Computed values

CuMn$_3$O$_8$ [R$\bar{3}$m] / r2SCAN+U+rVV10 / DOS at the Fermi level: 0.18 per eV per atom
Ni$_3$RhZn$_4$ [Pmmm] / r²SCAN / DOS at the Fermi level: 0.26 per eV per atom
GaRh$_2$Zr$_2$ [Immm] / r²SCAN / DOS at the Fermi level: 0.77 per eV per atom
GeLa$_{12}$Ni$_6$ [Im$\bar{3}$] / r²SCAN / DOS at the Fermi level: 1.06 per eV per atom
CeIn$_6$Ni$_3$ [Pmmn] / r²SCAN / DOS at the Fermi level: 0.45 per eV per atom
Ag$_8$Au$_3$ [C2/m] / r²SCAN / DOS at the Fermi level: 0.26 per eV per atom
Ni$_2$SbY$_6$ [Immm] / r²SCAN / DOS at the Fermi level: 0.83 per eV per atom
Ir$_4$Mo$_2$Ni$_3$ [C2/m] / r²SCAN / DOS at the Fermi level: 0.97 per eV per atom
HfCoIn5 [P4/mmm] / r²SCAN / DOS at the Fermi level: 0.40 per eV per atom
Ge$_2$IrNi$_9$ [P4/mmm] / r²SCAN / DOS at the Fermi level: 0.86 per eV per atom
AgGe$_3$Pt$_4$Sr$_2$ [P$\bar{4}$m2] / r²SCAN / DOS at the Fermi level: 0.45 per eV per atom
Bi$_2$NbTi$_5$ [I4/mmm] / r²SCAN / DOS at the Fermi level: 0.88 per eV per atom